- SbP [P-1], sheet, 2 layers: rVV10 electronic density of states near the Fermi level (within about 0.2 eV) 0.145 states/eV per atom
- Ga5NAs4 [Imm2]: r²SCAN+SOC electronic density of states near the Fermi level (within about 0.2 eV) 0.012 states/eV per atom
- WTaO4 [Cm, No. 8], nanosheet, 1 layer: r2SCAN electronic density of states near the Fermi level (within about 0.2 eV) 0.324 states/eV per atom
- SrZn2Sn2 [P21/m]: r²SCAN+rVV10 electronic density of states near the Fermi level (within about 0.2 eV) 0.185 states/eV per atom
- AuCaSr2 (010) surface [Pnma, No. 62], 20.6 Å film: v2-sregTM electronic density of states near the Fermi level (within about 0.2 eV) 0.950 states/eV per atom
- La5Ca (110) surface [P4/mmm, No. 123], 7.7 Å film: HSEsol (remark: doubtful) electronic density of states near the Fermi level (within about 0.2 eV) 1.195 states/eV per atom
- InCuPt2 (100) surface [I4/mmm, No. 139], 4.0 Å film: r²SCAN+SOC (remark: doubtful) electronic density of states near the Fermi level (within about 0.2 eV) 0.460 states/eV per atom
- Pt2SnTaSe8 [Pm, No. 6], nanosheet, 1 layer: LDA electronic density of states near the Fermi level (within about 0.2 eV) 0.289 states/eV per atom
- CeTeCl, (001) film, about 8 Å thick, with S for the outermost Te: PBEsol+SOC electronic density of states near the Fermi level (within about 0.2 eV) 2.658 states/eV per atom, largest single-site spin moment (m_max) 0.942 μ_B, maximum absolute local orbital moment 0.999 μ_B
- TiPt2Al, (110) film, about 8 Å thick, with Sn for the outermost Al: mBEEF electronic density of states near the Fermi level (within about 0.2 eV) 0.733 states/eV per atom
- MoTi2HfN4 [P-3m1, No. 164]: optB88-vdW electronic density of states near the Fermi level (within about 0.2 eV) 0.455 states/eV per atom
- Co3Ti (0001) surface [R-3m, No. 166], 6.1 Å film: BEEF-vdW (remark: doubtful) electronic density of states near the Fermi level (within about 0.2 eV) 1.106 states/eV per atom, spin polarization P close to the Fermi level -62.96 %, largest single-site spin moment (m_max) 1.295 μ_B
- ThPo2Br2 (001) surface [C2/m, No. 12], 13.5 Å film: r2SCAN (remark: doubtful) electronic density of states near the Fermi level (within about 0.2 eV) 0.230 states/eV per atom
- ZnIr4Fe [P4/mmm, No. 123]: PBEsol (remark: not the ground state) electronic density of states near the Fermi level (within about 0.2 eV) 1.013 states/eV per atom, spin polarization P close to the Fermi level -0.96 %, polycrystalline shear modulus in the Voigt-Reuss-Hill approximation 140.7 GPa, Hill Young's modulus E_H 358.5 GPa, C11 528.5 GPa, C12 139.0 GPa
- ZnEr, (110) thin film, about 7 Å thick, with Lu for the outermost Er: r2SCAN (remark: doubtful) electronic density of states near the Fermi level (within about 0.2 eV) 0.915 states/eV per atom, spin polarization P close to the Fermi level -3.25 %
- Cu2YLaSi2, (11-20) thin film, about 8 Å thick (on the ordered crystal's own axes): HSE06 electronic density of states near the Fermi level (within about 0.2 eV) 0.213 states/eV per atom
- AgBrCl [Cm, No. 8]: HISS electronic density of states near the Fermi level (within about 0.2 eV) 0.617 states/eV per atom, Fermi velocity averaged over the Fermi surface 3.846 10⁵ m/s
- FeCo5 [P-62m], (10-10) surface, 7.4 Å film: r2SCAN electronic density of states near the Fermi level (within about 0.2 eV) 0.824 states/eV per atom, spin polarization P close to the Fermi level -72.76 %, largest single-site spin moment (m_max) 2.751 μ_B
- Co2Sc2Si [C2/c, No. 15]: PBEsol electronic density of states near the Fermi level (within about 0.2 eV) 0.855 states/eV per atom, polycrystalline shear modulus in the Voigt-Reuss-Hill approximation 45.05 GPa, Hill Young's modulus E_H 121.7 GPa, ν (Hill average) 0.351, v_L (polycrystal) 6.069 km/s, isotropic aggregate V_S 2.910 km/s
- InPd2Sr (10-10) surface [R-3m, No. 166], 8.0 Å film: HSE06 (remark: doubtful) electronic density of states near the Fermi level (within about 0.2 eV) 0.281 states/eV per atom
- HfN (10-10) surface [P63/mmc, No. 194], 10.8 Å film: PBEsol electronic density of states near the Fermi level (within about 0.2 eV) 0.377 states/eV per atom
- CaMgCu2P2 [P-3m1]: LDA electronic density of states near the Fermi level (within about 0.2 eV) 0.097 states/eV per atom
- Ru2Mo4NbTi (10-10) surface [R-3m, No. 166], 3.8 Å film: r2SCAN electronic density of states near the Fermi level (within about 0.2 eV) 0.870 states/eV per atom
- NiPd3, (0001) thin film, about 9 Å thick: SOGGA electronic density of states near the Fermi level (within about 0.2 eV) 1.916 states/eV per atom, spin polarization P close to the Fermi level -62.21 %, largest single-site spin moment (m_max) 0.926 μ_B
- CoCuIn3 [P3m1]: HSE06 electronic density of states near the Fermi level (within about 0.2 eV) 0.295 states/eV per atom
- Y5SiSe5 (010) surface [C2/m, No. 12], 8.5 Å film: PBEsol electronic density of states near the Fermi level (within about 0.2 eV) 0.325 states/eV per atom
- AlY6Te2 (10-10) surface [P-62m, No. 189], 14.2 Å film: PBEsol electronic density of states near the Fermi level (within about 0.2 eV) 1.312 states/eV per atom
- Nb5Ru [P4/mmm]: PBEsol electronic density of states near the Fermi level (within about 0.2 eV) 0.728 states/eV per atom, polycrystalline shear modulus in the Voigt-Reuss-Hill approximation 56.96 GPa, Hill Young's modulus E_H 156.6 GPa, C11 300.8 GPa, C12 185.9 GPa, C13 142.8 GPa
- GaRh2CaSi (100) surface [I4mm, No. 107], 8.2 Å film: r2SCAN electronic density of states near the Fermi level (within about 0.2 eV) 0.532 states/eV per atom
- V5Si (100) surface [Cmmm, No. 65], 4.1 Å film: PBEsol electronic density of states near the Fermi level (within about 0.2 eV) 1.313 states/eV per atom
- Ag3Pd2Mg3 (10-10) surface [P-62m, No. 189], 18.8 Å film: r²SCAN+SOC electronic density of states near the Fermi level (within about 0.2 eV) 0.318 states/eV per atom
- Al4NiIrRu4 (110) surface [P4mm, No. 99], 6.2 Å film: LDA electronic density of states near the Fermi level (within about 0.2 eV) 1.139 states/eV per atom